BaPdO2 (Cmcm) | r²SCAN | strongest infrared line: 513 cm-1 | strongest infrared line's intensity: 1101 km/mol | total infrared intensity: 2088 km/mol | highest polar longitudinal frequency: 638 cm-1
monoclinic CaSi2O5 | r²SCAN | strongest infrared line: 856 cm-1 | strongest infrared line's intensity: 1211 km/mol | total infrared intensity: 6965 km/mol | highest polar longitudinal frequency: 1053 cm-1
Na5Hf2F13 (C2/m) | r²SCAN | strongest infrared line: 458 cm-1 | strongest infrared line's intensity: 465 km/mol | total infrared intensity: 4107 km/mol | highest polar longitudinal frequency: 596 cm-1
Cu2CoF6 (C2/m) | r²SCAN+U and HSE06 | strongest infrared line: 454 cm-1 | strongest infrared line's intensity: 561 km/mol | total infrared intensity: 1981 km/mol | highest polar longitudinal frequency: 691 cm-1